Calculated properties

r2SCAN predicts that B2 TiOs (space group Pm-3m) has an unscreened free-electron (Drude) plasma energy of 4.21 eV, a lowest volume plasmon energy Ep of 12.32 eV, a solar absorptance at zero transmittance of 46 %, a visible light transmission (VLT) through a 10 nm film of 8 % and a mean interband ε″ (800–2500 nm) of 5.7.

r2SCAN+rVV10 predicts that Cu₂C₄N₂H₄SI₂ (space group No. 2) has a m*h (3° off [101]) of 1.6 mₑ, a m*h (12° off [1−1−1]) of 4.1 mₑ and an effective hole mass at 17 degrees from the direction perpendicular to the a–c plane of 13 mₑ.

r2SCAN predicts that Mg₃Au₄Al (space group No. 123) has a calculated E_gap with SO coupling of 0.00 eV.

r2SCAN gives Pu2O3 (space group Ia-3) a nearest-neighbour Pu–O distance of 2.31 Å.

r2SCAN predicts that Ag₅Te₄ (space group No. 87) has a plasma energy of 3.52 eV, a √⟨v_F²⟩ of 5.08 ×10⁵ m/s, a ρ0 × λ of 21.2 ×10⁻¹⁶ Ω m², a lowest Drude plasma frequency of 3.38 eV, a maximum plasma energy ħω_p of 3.79 eV and a ρλ product along the best axis of 18.5 ×10⁻¹⁶ Ω m².

r2SCAN+rVV10 predicts that C4H10N14O3 (space group P-1) has an electron band mass of 9.70 mₑ.

r2SCAN predicts that Pa₈ZrS₁₇ (space group No. 12) has a Pa 6d projected DOS at the Fermi level (states/eV per Pa atom) of 0.17, a Pa 5f projected DOS at the Fermi level (states/eV per Pa atom) of 1.79, a Zr 4d projected DOS at the Fermi level (states/eV per Zr atom) of 0.40 and a S 3p projected DOS at the Fermi level (states/eV per S atom) of 0.036.

r2SCAN predicts that ZrPd₄In₃ (space group No. 123) has a lightness (L*) of 75, a CIE a* of -6, a CIELAB b* of 2 and a chroma C* of 6.